Calculations on VCo<sub>2</sub>Pb (space group Fm-3m) with PBEsol+SOC yield a DOS near E<sub>F</sub> (about ±0.2 eV) of 1.250 states/eV per atom, a maximum local spin moment of 0.995 μB and a largest magnitude of the atomic orbital moment μ<sub>L</sub> of 0.045 μB.

With r2SCAN-L, we obtain for Ga<sub>3</sub>Ge<sub>2</sub> (space group R-3m) a DOS near E<sub>F</sub> (about ±0.2 eV) of 0.386 states/eV per atom.

Calculations on Zr<sub>4</sub>Ir<sub>2</sub>Co (space group R-3m) (+2% biaxial strain in the (0001) plane) with TM yield a DOS near E<sub>F</sub> (about ±0.2 eV) of 0.611 states/eV per atom, a spin polarisation near the Fermi level of 25.52 % and a maximum local spin moment of 1.249 μB.

Calculations on BaIrRh<sub>2</sub>In<sub>4</sub> (space group R-3m) (+1.5% biaxial strain in the (11-20) plane) with DFT (PBEsol) yield a DOS near E<sub>F</sub> (about ±0.2 eV) of 0.534 states/eV per atom, a strain energy E<sub>s</sub> of 4.105 meV/atom and an avg. in-plane stress (+ = tension) of 1.908 GPa.